DFT results

ordered CoSi1.5Ge0.5 (Pn-3m) by r²SCAN+rVV10 → electronic DOS in a window of about ±0.4 eV centered on the Fermi energy 0.317 states/eV per atom
ordered Hf1.5Ti0.5TaN3 (P3m1) by SOGGA → electronic DOS in a window of about ±0.4 eV centered on the Fermi energy 0.270 states/eV per atom
Zr4Ta2SiC4 (C2/m), pressurized to 4 GPa by PBEsol → electronic DOS in a window of about ±0.4 eV centered on the Fermi energy 0.330 states/eV per atom
Ge5MgSe4Te2 (Pmm2) by r2SCAN → electronic DOS in a window of about ±0.4 eV centered on the Fermi energy 0.297 states/eV per atom
Sc7Pd2Te2 (Imm2) by WC → electronic DOS in a window of about ±0.4 eV centered on the Fermi energy 0.995 states/eV per atom
Mn4HgO5 (I4/m), spins ferromagnetic by rSCAN → electronic DOS in a window of about ±0.4 eV centered on the Fermi energy 0.252 states/eV per atom, spin polarisation of the electronic states near the Fermi level 78.98 %, largest on-site spin moment 4.439 μB
KFeO3 (Pm-3m), spin spiral with a rotation angle of 120° by HSE06 → electronic DOS in a window of about ±0.4 eV centered on the Fermi energy 0.298 states/eV per atom, largest on-site spin moment 3.063 μB
FeRh2In (P4/mmm), moments aligned ↑↑↓ by PBEsol → electronic DOS in a window of about ±0.4 eV centered on the Fermi energy 0.842 states/eV per atom, spin polarisation of the electronic states near the Fermi level -25.45 %, largest on-site spin moment 3.206 μB, ΔE vs. the FM-start solution -37.29 meV per Fe atom